DFT results

formula & symmetry & system & functional & remark & result \\
\hline
beta-CSi & - & Zn substitutional on C, 1E20 defects/cm3 of charge +4, Zn shifted off its lattice site (interstitial-like, adjacent vacancy), phonon scattering by carriers not included & PBEsol (partly with r2SCAN force constants) + T-matrix and Boltzmann transport & the same calculation in r2SCAN missed its lab check on dopants that give free carriers; may not be converged in the phonon mesh; from a small supercell, whose images affect the defect strongly & phonon thermal conductivity at 300 K with the defect's mass mismatch but unchanged force constants 234 W/(m·K) \\
bixbyite In₂O₃ & - & C substitutional on O, defect charge -1, spin moment 1 μB, phonon-electron scattering not included & PBEsol (partly with r2SCAN force constants) + T-matrix and Boltzmann transport & the same calculation in r2SCAN missed its lab check on dopants that give free carriers; the defect's scattering is probably a little low; leaves out scattering by the defect's spin or reorientation; the change in the bonds probably reaches beyond the atoms calculated & kL (300 K, defect conc. 1e17 cm⁻³) 12.8 W/(m·K); lattice component of the thermal conductivity at 300 K with 1 × 10¹⁸ defects per cm³ 12.8 W/(m·K); lattice thermal conductivity at 300 K for a defect concentration of 1 × 10¹⁹ cm⁻³ 12.6 W/(m·K); kph (300 K, defect conc. 1e20 cm⁻³) 11.4 W/(m·K); phonon thermal conductivity at 300 K and a defect density of 1 × 10²¹ cm⁻³ 7.50 W/(m·K) \\
Si & - & substitutional Cu dopant, charge -1, defect conc. 1E20 cm-3, w/o free-carrier scattering & r2SCAN + T-matrix and Boltzmann transport & this method missed its lab check on dopants that give free carriers; rough, as its electronic state depends on the k-points; sensitive to a small gap between the defect's levels & phonon thermal conductivity at 300 K with the defect's mass mismatch but unchanged force constants 114 W/(m·K); lattice thermal conductivity at 300 K with defect scattering from force-constant changes only 59.7 W/(m·K) \\
ZnInGaO4 & R3m & Fe on Ga's site, ordered model, charge +1, 4 unpaired electrons, no free-carrier scattering, 1e20 defects/cm³, averaged over directions & HSE06 (partly with r2SCAN force constants) + T-matrix and Boltzmann transport & the same calculation in r2SCAN missed its lab check on dopants that give free carriers; leaves out scattering by the defect's spin or reorientation; the change in the bonds probably reaches beyond the atoms calculated; the real, disordered material conducts heat much less well & phonon thermal conductivity at 300 K with the defect's mass mismatch but unchanged force constants 25.3 W/(m·K) \\
zinc-blende GaAs & F-43m & B on Ga's site, neutral, 1e20 defects/cm³ & HSE06 (partly with r2SCAN force constants) + T-matrix and Boltzmann transport & the same calculation in r2SCAN missed its lab check & 300 K lattice thermal conductivity with phonon MFPs boundary-limited to 20 nm 6.03 W/(m·K); 300 K lattice thermal conductivity with phonon MFPs boundary-limited to 100 nm 12.4 W/(m·K); 300 K lattice thermal conductivity with phonon MFPs boundary-limited to 1000 nm 22.8 W/(m·K) \\
c-BN & - & Ga substitutional on B, with 1 × 10²⁰ cm⁻³ of charge-neutral defects & r2SCAN + T-matrix and Boltzmann transport & this method missed its lab check & phonon thermal conductivity at 300 K with the defect's mass mismatch but unchanged force constants 359 W/(m·K); lattice thermal conductivity at 300 K with defect scattering from force-constant changes only 550 W/(m·K) \\
monoclinic HfO₂ & - & W substitutional on Hf, direction-averaged, q = +2, n_def = 1e20 cm⁻³, carrier-phonon scattering not included & HSE06 (partly with r2SCAN force constants) + T-matrix and Boltzmann transport & the same calculation in r2SCAN missed its lab check on dopants that give free carriers; the defect's scattering is probably a little low; the change in the bonds probably reaches beyond the atoms calculated; the host's anharmonic force constants fit less well than usual & lattice thermal conductivity at 300 K with defect scattering from force-constant changes only 12.0 W/(m·K) \\
zinc-blende GeSi & - & Mn substitutional on Ge, ordered configuration, charge state 0, spin S = 3/2, n_def = 1 × 10²⁰ cm⁻³ & PBEsol (partly with r2SCAN force constants) + T-matrix and Boltzmann transport & the same calculation in r2SCAN missed its lab check; leaves out scattering by the defect's spin or reorientation; rough, as its electronic state depends on the k-points; the real, disordered material conducts heat much less well & phonon thermal conductivity at 300 K with the defect's mass mismatch but unchanged force constants 101 W/(m·K); lattice thermal conductivity at 300 K with defect scattering from force-constant changes only 24.9 W/(m·K) \\